formula & system & method & remark & overlayer-induced change in work function ΔW [eV] \\
\hline
bare Ag(111) & ordered monolayer of the sulfonic acid C10H5F17O3S (R-SO3H → RSO3* + ½ H2, R = 1H,1H,2H,2H-perfluorodecyl), 3.47 molecules per nm², 1 per cell & r2SCAN+rVV10 on rev-vdW-DF2 geometries & this kind of calculation missed its lab check; such changes were mostly too negative & 1.01 \\
adsorbate-free Rh(111) surface & ordered monolayer of the phosphonic acid C11H25O4P (R-PO(OH)2 → RPO3H* + ½ H2, R = 11-hydroxyundecyl), molecular coverage 4.6 nm⁻², 2 per periodic cell & optB88-vdW on rev-vdW-DF2 geometries & this kind of calculation missed its lab check; such changes were mostly too negative; noisy by about 0.05 eV & -1.65 \\
adsorbate-free Pt(111) surface & ordered monolayer of the sulfonic acid C10H5F17O3S (R-SO3H → RSO3* + ½ H2, R = 1H,1H,2H,2H-perfluorodecyl), molecular coverage 3 nm⁻², 1 per periodic cell & r2SCAN+rVV10 on rev-vdW-DF2 geometries & this kind of calculation missed its lab check; such changes were mostly too negative & -0.18 \\